First-principles data

compound	space group	system	functional	remark	result
Sc6Sn2N	Fm-3m	-	r²SCAN	-	density of states N(E) averaged over approximately E<sub>F</sub> ± 0.2 eV 1.048 states/eV per atom
tetragonal Ni<sub>3</sub>PtFe<sub>3</sub>Mn	P4mm, #99	(110) slab, 7.3 Å slab	HSE06	-	density of states N(E) averaged over approximately E<sub>F</sub> ± 0.2 eV 0.246 states/eV per atom; spin polarisation of the electronic states near the Fermi level -24.25 %; maximum spin magnetic moment on a single atom 4.318 Bohr magnetons
tetragonal Au<sub>4</sub>Ca<sub>5</sub>Ge	P4/mmm, #123	(110) slab, 5.0 Å slab	optB88-vdW	doubtful	density of states N(E) averaged over approximately E<sub>F</sub> ± 0.2 eV 0.566 states/eV per atom
hexagonal In<sub>2</sub>Mg	P-62m, #189	(10-10) slab, 14.5 Å slab	LDA	doubtful	density of states N(E) averaged over approximately E<sub>F</sub> ± 0.2 eV 0.517 states/eV per atom
tetragonal Ni<sub>3</sub>Ge	I4/mmm, #139	(100) slab, 3.6 Å slab	HISS	doubtful	density of states N(E) averaged over approximately E<sub>F</sub> ± 0.2 eV 0.522 states/eV per atom
TiHf<sub>3</sub>P<sub>4</sub>	-	(11-20)-oriented film, ≈7 Å thick, P → Sb substitution at the outermost P sites	WC	-	density of states N(E) averaged over approximately E<sub>F</sub> ± 0.2 eV 0.667 states/eV per atom
monoclinic AgPd<sub>4</sub>O<sub>8</sub>	C2/m, #12	(110) slab, 5.2 Å slab	r²SCAN	-	density of states N(E) averaged over approximately E<sub>F</sub> ± 0.2 eV 0.527 states/eV per atom
YRu2	P63/mmc	(10-10) surface, 9.0 Å film	PBEsol	-	density of states N(E) averaged over approximately E<sub>F</sub> ± 0.2 eV 1.324 states/eV per atom
AuCd-type PtNb	-	(100) slab, 6.9 Å slab	GAM	-	density of states N(E) averaged over approximately E<sub>F</sub> ± 0.2 eV 1.172 states/eV per atom
NpAs2	P4/nmm	(100) surface, 7.8 Å film	PBEsol	-	density of states N(E) averaged over approximately E<sub>F</sub> ± 0.2 eV 2.409 states/eV per atom; spin polarisation of the electronic states near the Fermi level 85.21 %; maximum spin magnetic moment on a single atom 3.242 Bohr magnetons
tetragonal Mo<sub>8</sub>Ta	I4/mmm, #139	-	r²SCAN	-	density of states N(E) averaged over approximately E<sub>F</sub> ± 0.2 eV 0.519 states/eV per atom
tetragonal ZnAgSc<sub>4</sub>	P4/mmm, #123	(110) slab, 6.9 Å slab	mBEEF	-	density of states N(E) averaged over approximately E<sub>F</sub> ± 0.2 eV 1.313 states/eV per atom